Simulation summary

Task: estimate the DFT-r2SCAN result for IrSb2 [P2_1/c].
Answer: density 10.78 g/cm³, energy above competing phases -76 meV/atom and cohesive energy 4.51 eV/atom
Experiment gives it a density of 10.98 g/cm³ (300 K).

Q: What does DFT-r2SCAN give for zinc-blende GaSb?
A: The density is 5.52 g/cm³ and the cohesive energy is 2.93 eV/atom.
Experiment gives it a density of 5.619 g/cm³ (single crystal, 293 K) and a cohesive energy of 2.96 eV per atom (heats of formation).

Q: What does r²SCAN+rVV10 give for rock-salt ScSb?
A: The density is 5.50 g/cm³, the energy above competing phases is -198 meV/atom, the cohesive energy is 4.64 eV/atom and the states at Fermi level is 0.15 per eV per atom.
Experiment gives ScSb (Fm-3m) a cohesive energy of 774 kJ/mol, or 4.01 eV per atom (heats of formation).

Q: What does r²SCAN+rVV10 give for Al2CaTe4 [I-4]?
A: The density is 4.33 g/cm³, the energy above competing phases is 56 meV/atom and the cohesive energy is 3.69 eV/atom.

Task: estimate the r²SCAN+rVV10 result for 3R-ZrCl2 [R3m].
Answer: density 4.19 g/cm³, energy above competing phases -103 meV/atom and cohesive energy 4.91 eV/atom

Q: What does r²SCAN+rVV10 give for CdHgSiTe4 [I-4]?
A: The density is 5.99 g/cm³ and the cohesive energy is 2.64 eV/atom.

Task: estimate the r²SCAN+rVV10 result for Sr2H2IBr [P4mm].
Answer: density 4.50 g/cm³, energy above competing phases 6 meV/atom and cohesive energy 3.42 eV/atom

Task: estimate the DFT-r2SCAN result for SrNbO2N [I4cm].
Answer: density 5.60 g/cm³, energy above competing phases 17 meV/atom and cohesive energy 6.26 eV/atom